Crystal	Case	Functional	Remark	Result
amorphous MgSiO3	reaction Si-O + H2O → Si-OH + H-O of one molecule with one Si-O bond, at one 1.6 Å bond picked for a low transition state, with the attacked Si bonded to 4 O, and the leaving O to 1 Si and 3 Mg at angles of 116°, 118° and 139° to the bond	r2SCAN+rVV10	barely checked against measurements; a learned potential made the glass; other bonds change too; probably about 0.2 eV too low, to judge by coupled cluster on molecules; the search is unsure in glasses with a metal; the attacked bond doesn't fully break; counted from a lower form of the glass	transition-state energy (relative to the free gas and the empty glass) 0.01 eV
methyl-functionalized amorphous SiO2 (model of SiOCH) with 2.8 Si-CH3/nm² and 1.4 OH/nm²	reaction O-H* + Ru(acac)3 → O-Ru(acac)2* + Hacac (Ru(acac)3 = tris(acetylacetonato)ruthenium) at a full inhibitor layer of (dimethylamino)trimethylsilane (bound by SiMe3(NMe2) + H* → SiC3H9* + C2H7N; 0.7 per nm²), 1.45 nm² cell	HSE06-D3(BJ)//r2SCAN+rVV10	not checked against measurements; an unconfirmed saddle; one patch of a glass that a learned potential made; the slab may have a lower form	transition-state energy (relative to the separated reactants) 0.61 eV
NH2/NH-terminated amorphous Si3N4 (4.3 NH2/nm², 4.3 NH/nm²)	reaction [C6H4N3]* + MoCl5 → Cl* + [C6H4N3]MoCl4 at a full inhibitor layer of benzotriazole (bound by benzotriazole + NH2* → C6H4N3* + NH3; 3.4 per nm²), 1.16 nm² cell	HSE06-D3(BJ)//r2SCAN+rVV10	not checked against measurements; from a constrained structure, not a true saddle; its edge-sharing tetrahedra may be unusually reactive; one patch of a glass that a learned potential made; the slab has a lower form	transition-state energy (relative to the separated reactants) 0.48 eV; activation barrier (from the adsorbed state) 1.32 eV
bare TiN(100) slab	reaction RuO4 → RuO3* + O* at a full inhibitor layer of 1,3-dimethylimidazol-2-ylidene (bound by IMe → C5H7N2* + ½ H2; 3.4 per nm²), less one molecule per cell,, 1.78 nm² cell	optB88-vdW//r2SCAN+rVV10	not checked against measurements; from a constrained structure, not a true saddle; its electronic state is in doubt; other bonds change too	transition-state energy (relative to the separated reactants) -7.00 eV; shift of the transition-state energy by the inhibitor (inhibited less uninhibited surface, each at its best site) -0.94 eV
amorphous GeS2	reaction Ge-S + H2O → Ge-OH + H-S of one molecule with one Ge-S bond, mean over 3 typical bonds	r2SCAN+rVV10	barely checked against measurements; a learned potential made the glass; probably about 0.2 eV too low, to judge by coupled cluster on molecules; a higher saddle may lie on the way; at some sites a higher saddle may lie on the way	transition-state energy (relative to the free gas and the empty glass) 0.74 eV
amorphous Ta2O5 with 4.7 OH per nm²	reaction [C5H7O2]* + Hf(NMe2)4 → NMe2* + [C5H7O2]Hf(NMe2)3* (Hf(NMe2)4 = tetrakis(dimethylamido)hafnium) at a full inhibitor layer of acetylacetone (enol) (bound by Hacac + OH* → C5H7O2* + H2O; 3.1 per nm²), less one molecule per cell,, 1.27 nm² cell	ωB97M-V//r2SCAN+rVV10	not checked against measurements; from a constrained structure, not a true saddle; one patch of a glass that a learned potential made; the slab has a lower form	transition-state energy (relative to the separated reactants) -1.22 eV
clean Cu(111) surface	reaction HfCp(NMe2)3 → Hf(C5H5)(NMe2)2* + NMe2* (HfCp(NMe2)3 = (cyclopentadienyl)tris(dimethylamido)hafnium) at a full inhibitor layer of 1-hexyne (bound by BuCCH → C6H9* + ½ H2; 6.1 per nm²), less one molecule per cell,, 1.48 nm² cell	r2SCAN+rVV10	not checked against measurements; a surface atom is drawn up, over an unknown barrier; from a constrained structure, not a true saddle	transition-state energy (relative to the separated reactants) 3.66 eV; activation barrier (from the adsorbed state) 4.32 eV; shift of the transition-state energy by the inhibitor (inhibited less uninhibited surface, each at its best site) 4.43 eV
clean W(110) surface	reaction HfCp(NMe2)3 → Hf(C5H5)(NMe2)2* + NMe2* (HfCp(NMe2)3 = (cyclopentadienyl)tris(dimethylamido)hafnium) at a full inhibitor layer of 1,3-dimethylimidazol-2-ylidene (bound by IMe → C5H7N2* + ½ H2; 3.4 per nm²), 1.48 nm² cell	rev-vdW-DF2//r2SCAN+rVV10	not checked against measurements; from a constrained structure, not a true saddle; the inhibitors move aside, over an unknown barrier	transition-state energy (relative to the separated reactants) 4.98 eV; activation barrier (from the adsorbed state) 5.68 eV; shift of the transition-state energy by the inhibitor (inhibited less uninhibited surface, each at its best site) 7.36 eV
Al2SiO5 (amorphous)	reaction Al-O + HF → Al-F + H-O of one molecule with one Al-O bond, at one 1.8 Å bond picked as typical, with the attacked Al bonded to 4 O, and the leaving O to 1 Si and 2 Al at angles of 92° and 138° to the bond	r2SCAN on r2SCAN+rVV10 geometries	barely checked against measurements; a learned potential made the glass; other bonds change too; probably about 0.2 eV too low, to judge by coupled cluster on molecules; the search is unsure in glasses with a metal	transition-state energy (relative to the free gas and the empty glass) 1.28 eV; activation barrier (from the molecule's lowest state beside the bond) 0.47 eV
amorphous Al2O3 surface with an OH density of 7.2 nm⁻²	reaction O-H* + Ru(EtCp)2 → O-Ru(EtCp)* + EtCpH (Ru(EtCp)2 = bis(ethylcyclopentadienyl)ruthenium), 1.11 nm² cell	HSE06-D3(BJ)//r2SCAN+rVV10	r2SCAN+rVV10 missed its lab check on barriers; one patch of a glass that a learned potential made; the slab has a lower form	transition-state energy (relative to the separated reactants) 0.95 eV
organosilicate glass (SiCOH) with two methyl groups to three Si (modelled as Si27C18O45H54)	reaction Si-CH3 + NH3 → Si-NH2 + CH4 of one molecule with one Si-CH3 bond, at one 1.83 Å bond picked for a low transition state, with the attacked Si bonded to 3 O and 1 C, and the leaving C to 3 H and 1 Si at angles of 110°, 110° and 113° to the bond	r2SCAN+rVV10	barely checked against measurements; the glass is a bond-switching model; probably about 0.2 eV too low, to judge by coupled cluster on molecules	transition-state energy (relative to the free gas and the empty glass) 1.80 eV; activation barrier (from the molecule's lowest state beside the bond) 1.49 eV
amorphous MoO3 with 4.1 OH/nm² (model of the native oxide on Mo)	reaction [C6H6N]* + HfCl4 → Cl* + [C6H6N]HfCl3 at a full inhibitor layer of aniline (bound by aniline + OH* → C6H6N* + H2O; 2.7 per nm²), 1.46 nm² cell	r2SCAN+rVV10	not checked against measurements; from a constrained structure, not a true saddle; one patch of a glass that a learned potential made; the products lie above the transition state	transition-state energy (relative to the separated reactants) 0.35 eV
hydroxylated monoclinic ZrO2(-111) facet bearing 4.5 bridging OH groups per square nanometer	reaction Ru(tmm)(CO)3 → Ru(tmm)(CO)2* + CO (Ru(tmm)(CO)3 = tricarbonyl(trimethylenemethane)ruthenium) at a full inhibitor layer of (dimethylamino)trimethylsilane (bound by SiMe3(NMe2) + H* → SiC3H9* + C2H7N; 3.0 per nm²), less one molecule per cell,, 1.33 nm² cell	ωB97M-V//r2SCAN+rVV10	not checked against measurements; an unconfirmed saddle	transition-state energy (relative to the separated reactants) 0.82 eV; activation barrier (from the adsorbed state) 1.69 eV; shift of the transition-state energy by the inhibitor (inhibited less uninhibited surface, each at its best site) 0.14 eV
amorphous WO3 surface bearing 4.1 OH groups per square nanometer, a model of the native oxide on W metal	reaction O-H* + Hf(NMe2)4 → O-Hf(NMe2)3* + HNMe2 (Hf(NMe2)4 = tetrakis(dimethylamido)hafnium) at a full inhibitor layer of trimethoxy(propyl)silane (bound by Si(nPr)(OMe)3 + H* → SiC5H13O2* + CH4O; 2.0 per nm²), 1.46 nm² cell	r2SCAN+rVV10	not checked against measurements; from a constrained structure, not a true saddle; one patch of a glass that a learned potential made	transition-state energy (relative to the separated reactants) 0.38 eV; shift of the transition-state energy by the inhibitor (inhibited less uninhibited surface, each at its best site) 1.78 eV
clean Ru(0001) surface	reaction [C3H9OSi]* + Hf(NMe2)4 → NMe2* + [C3H9OSi]Hf(NMe2)3* (Hf(NMe2)4 = tetrakis(dimethylamido)hafnium) at a full inhibitor layer of methoxytrimethylsilane (bound by SiMe3(OMe) → SiC4H11O* + ½ H2; 2.5 per nm²), less one molecule per cell,, 1.57 nm² cell	optB88-vdW//r2SCAN+rVV10	not checked against measurements; from a constrained structure, not a true saddle	transition-state energy (relative to the separated reactants) 0.08 eV; activation barrier (from the adsorbed state) 1.21 eV
amorphous Si40C44H60 (SiC:H, [H] = 42 at.%)	reaction Si-C + H2 → Si-H + H-C of one molecule with one Si-C bond, mean over 3 typical bonds	rev-vdW-DF2 on r2SCAN+rVV10 geometries	barely checked against measurements; the glass is a bond-switching model; probably about 0.2 eV too low, to judge by coupled cluster on molecules	transition-state energy (relative to the free gas and the empty glass) 2.76 eV; activation barrier (from the molecule's lowest state beside the bond) 2.73 eV